First-principles data

step from cyclo[CH(O)CH2CH2CHCHCH]* and O* (initial state) to cyclo[CCHCH(O)CH2CH2CH]* and OH* (final state) on the Ru(0001) facet | rev-vdW-DF2 (remark: this method missed its lab check) | activation barrier from the separately adsorbed reactants 1.66 eV
step in which adsorbed Mo(OH)F4 and adsorbed H react to give adsorbed MoF4 and adsorbed H2O on Mo(110) | r²SCAN+rVV10//rev-vdW-DF2 (remark: the same calculation in rev-vdW-DF2 missed its lab check; a lower path, on which other bonds change too, may exist) | activation barrier from the separately adsorbed reactants 1.93 eV
the reaction Ir(MeCp)(cod)* + H* → Ir(cod)* + MeCpH* on Ir(111), MeCpH: 1-methylcyclopentadiene, cod: 1,5-cyclooctadiene | optB88-vdW//rev-vdW-DF2 (remark: the same calculation in rev-vdW-DF2 missed its lab check; the saddle is only one stage's, and another may be higher; DFT didn't follow the whole path) | activation barrier from the separately adsorbed reactants 0.86 eV